| compound | symmetry | theory | remark | density of electronic states g(E) within roughly 0.2 eV on either side of the Fermi level [states/eV per atom] |
|---|---|---|---|---|
| tetragonal Ag2 Cl1 Cu2 P1 | P4mm | r²SCAN | doubtful: it relaxed to a cell whose proportions differ from the given one's by over 8% | 0.129 |